First-principles data

c-[C(C)CHCHCHCH]* + O* → c-[C(C)CCHCHCH]* + OH* on Ru(0001) was studied in harmonic transition-state theory on optB88-vdW//rev-vdW-DF2 (remark: the same calculation in rev-vdW-DF2 missed its lab check on barriers), where its log₁₀(k_1/s⁻¹), forward step, per site with θ = 1 for each adsorbed reactant, T = 200 °C equals -5.4, its log₁₀(k_1/s⁻¹), forward step, per site with θ = 1 for each adsorbed reactant, T = 300 °C equals -2.2, its log₁₀(k_1/s⁻¹), forward step, per site with θ = 1 for each adsorbed reactant, T = 400 °C equals 0.2 and its log10 k_b (s⁻¹ per site, unit coverages) at 300 °C equals 6.1. CH₂CO* dissociation to CH₂C* + O* at the (110) surface of molybdenum was studied in harmonic transition-state theory on RPBE//rev-vdW-DF2, where its log10(k_f/s⁻¹) at 200 °C equals 8.0, its log10(k_f/s⁻¹) at 300 °C equals 8.9, its log10(k_f/s⁻¹) at 400 °C equals 9.6, its log10 k_b (s⁻¹ per site, unit coverages) at 300 °C equals -4.9 and its log10 of the reactive sticking coefficient at 300 °C equals 0.0.